Ru(10-10) with 6.5 Cl/nm² on the terrace, etch step *RuO2 + *Cl → RuO2Cl(g) (the Ru is an adatom, and takes Cl from the terrace), 0.92 nm² cell by r2SCAN+rVV10 (remark: r2SCAN+rVV10's magnetism here may be an artefact) → Bader charge of the reacting Cl atom at the transition state -0.51 e